Calculated properties

Within r²SCAN+rVV10, O-deficient, B-doped monoclinic Hf₀.₅Zr₀.₅O₂ (P21/c), 12.5% of cation sites holding B and 3.12% of O sites empty for charge neutrality (σ = 0, single SQS configuration, Hf₁₄Zr₁₄B₄O₆₂) is found to have an effective coordination number of B of 3.0, a mean bond length of B of 1.383 Å, an effective coordination number of Hf of 6.5, a mean bond length of Hf of 2.114 Å, an effective coordination number of Zr of 6.6 and a mean bond length of Zr of 2.133 Å.
Within r²SCAN+rVV10, O-deficient, B-doped monoclinic Hf₀.₅Zr₀.₅O₂ (P21/c), 6.25% of cation sites holding B and 1.56% of O sites empty for charge neutrality (σ = 0, single SQS configuration, Hf₁₅Zr₁₅B₂O₆₃) is found to have an effective coordination number of B of 3.0, a mean bond length of B of 1.385 Å, an effective coordination number of Hf of 6.6, a mean bond length of Hf of 2.121 Å, an effective coordination number of Zr of 6.6 and a mean bond length of Zr of 2.134 Å.
Within r²SCAN+rVV10, vacancy-compensated B-doped Pca2₁ ZrO₂, B on 12.5% of cation sites and vacancies on 3.12% of O sites (σ = 0, single SQS configuration, Zr₂₈B₄O₆₂) (remark: the polar phase is strongly distorted) is found to have an effective coordination number of B of 3.0, a mean bond length of B of 1.383 Å, an effective coordination number of Zr of 6.5, a mean bond length of Zr of 2.136 Å, an effective coordination number of O of 2.8 and a mean bond length of O of 1.984 Å.